Simulation summary

amorphous Al2SiO5, reaction Al-O + NH3 → Al-NH2 + H-O of one molecule with one Al-O bond, at one 1.8 Å bond picked as typical, with the attacked Al bonded to 4 O, and the leaving O to 1 Si and 2 Al at angles of 92° and 138° to the bond
functional: PBE0-D3(BJ) on r2SCAN+rVV10 geometries
remark: the same calculation in r2SCAN+rVV10 missed its lab check on reaction energies; a learned potential made the glass; other bonds change too; the search is unsure in glasses with a metal
energy of reaction from the separated gas molecule and glass, negative when energetically favored: 1.46 eV

PSG with a 1:8 P:Si atomic ratio (modeled as Si32P4O74), reaction Si-O + H2S → Si-SH + H-O of one molecule with one Si-O bond, at one 1.62 Å bond picked for a low transition state, with the attacked Si bonded to 4 O, and the leaving O to 2 Si at an angle of 132° to the bond, with the molecule beside it, before it reacts
functional: r2SCAN+rVV10
remark: the glass is a bond-switching model
Bader charge on the attacked Si atom: 3.27 e
atoms-in-molecules (AIM) net charge of the leaving oxygen: -1.63 e
Bader charge of the sulfur from the molecule: 0.06 e
net Bader charge on the transferring H: -0.02 e